First-principles data

Calculations on Zn7Sb (space group P-6m2) with MACE-MPA-0 (machine-learned potential) yield a lowest q = 0 optical phonon frequency ν_opt (minus sign if imaginary) of -30.32 cm^-1. With vdW-DF3-opt1, we obtain for palladium dioxide (space group P-3m1) an elastic stiffness c13 of 34.18 GPa, an elastic stiffness c33 of 48.79 GPa, an elastic stiffness c44 of 22.36 GPa and a ν_VRH of 0.240.